Calculations on Pb5CdSe6 in P-3m1 (at 2 GPa) with PET-MAD-S 1.6 (machine-learned potential) yield an average volume per atom of 27 A^3/atom.

With PET-OMAD-S (machine-learned potential), we obtain for Al5Pt4Ge in Cmmm an average volume per atom of 15 A^3/atom.